crystal	space group	case	theory	result
NiSe2	#164	two-dimensional crystal, N = 5 layers	TASK	computed VBM–CBM gap 0.00 eV
Sc4Nb6Ge5As	#38	two widely spaced dopants	DFT-PBEsol	average DOS within approximately ±0.4 eV of the Fermi level 0.546 states/eV per atom; pair interaction energy E_int (negative values indicate attraction) 0.004 eV